Simulation summary

r²SCAN predicts that Zr6CuSe2 [P-62m] has a colour CIELAB (L*) of 79, a colour CIELAB (a*) of -1, a colour CIELAB (b*) of 3 and a colour CIELAB (C*) of 3.
r2SCAN+rVV10 predicts that PuBrF₆ [C2/m, No. 12] has an energy of formation of -2.63 eV per atom.
r²SCAN predicts that Eu₃AlVS₇ (europium aluminum vanadium sulfide) [P6₃, No. 173] has a resistivity times mean free path along worst axis of 127 ×10⁻¹⁶ Ω m² and a spin polarisation of current of 100 %.
r2SCAN+rVV10 predicts that Pu₂BrCl₈ [P1̄, No. 2] has an electron mass within layers of 11 m_e, an electron density of states mass of 12 m_e, an effective density of conduction states at 300 K of 1.1e+21 per cm³, a distance to the next conduction band of its spin of 0.17 eV, a hole mass of 10 m_e and a hole mass within layers of 13 m_e.
r²SCAN predicts that CrPt₄Cu₃ intermetallic [I4/mmm, No. 139] has an energy of formation of -0.25 eV per atom.
r2SCAN+U+rVV10 gives RbMoH2Cl8 [P-1] a hole mass (at 11° from [101]) of 4.3 m_e, a hole mass (at 22° from [11−1]) of 8.0 m_e and a hole mass (at 19° from the normal to the ac plane) of 11 m_e.
r²SCAN predicts that Mg₂Pd₄Pt₃ intermetallic [C2/m, No. 12] has a plasma frequency of 3.07 eV, a rms Fermi velocity of 2.57 ×10⁵ m/s, a resistivity times mean free path of 16.5 ×10⁻¹⁶ Ω m², a lowest plasma frequency of 2.73 eV, a highest plasma frequency of 3.55 eV and a resistivity times mean free path along best axis of 13.7 ×10⁻¹⁶ Ω m².
HSE06 gives ordered Cs₀.₅Rb₀.₅ZnSb [P3̄m1, No. 164] a calculated least direct gap of 1.25 eV, a calculated band gap with spin-orbit coupling of 1.02 eV and a calculated least direct gap with spin-orbit coupling of 1.03 eV.
r²SCAN predicts that Zr₄PtCu₃ intermetallic [Pmm2, No. 25] has a mean Bader charge (Zr) of 1.45 e, a mean Bader charge (Pt) of -1.98 e and a mean Bader charge (Cu) of -1.27 e.
r2SCAN+rVV10 predicts that Bi₃TeSe₃ [P2₁/m, No. 11] has a states at Fermi level with spin-orbit coupling of 0.34 per eV per atom.
r²SCAN predicts that Ag2Al2SnS6 [C2/m] has an electron density of states mass of 0.78 m_e, an effective density of conduction states at 300 K of 1.7e+19 per cm³, a distance to the next conduction band of 1.62 eV, a hole mass of 0.70 m_e, a hole density of states mass of 1.7 m_e and an effective density of valence states at 300 K of 5.8e+19 per cm³.
r²SCAN gives Sc₁₄ZrAl intermetallic [Amm2, No. 38] an electrons per atom (filled shells, Sc 3d) of 1.9, a band centre from the Fermi level (filled shells, Sc 3d) of -0.85 eV, an electrons per atom (filled shells, Zr 4d) of 3.2, a band centre from the Fermi level (filled shells, Zr 4d) of -0.95 eV, an electrons per atom (filled shells, Al 3p) of 2.8 and a band centre from the Fermi level (filled shells, Al 3p) of -1.86 eV.